DFT results

LiLu2Os (space group Fm-3m), (100) surface, another cut; r²SCAN+rVV10; E_surf: 1.80 J/m²
ZnGa2Sn2S8 (space group P-4), (001) surface; r²SCAN+rVV10; E_surf: 0.13 J/m²
trigonal NiBaPoO6 (space group P312), (2-1-11) slab, NSP calculation; r²SCAN+rVV10 (remark: may be polar); E_surf: 0.96 J/m²
tetragonal ordered Zr0.5Ti0.5O2 (space group I-4m2), (213) slab; DFT (r2SCAN); E_surf: 1.05 J/m²
monoclinic HfCu2Br6 (space group C2/m), (110) slab; rev-vdW-DF2; E_surf: 0.12 J/m²
cubic Pd3MgB (space group Pm-3m), (111) slab; DFT (r2SCAN); E_surf: 1.39 J/m²
Rh3TlB2 (space group P-6m2), (10-10) surface; r²SCAN+rVV10; E_surf: 1.88 J/m²
rhombohedral CsC6 (space group R-3m), (0001) slab, different surface termination; r²SCAN+rVV10; E_surf: 0.43 J/m²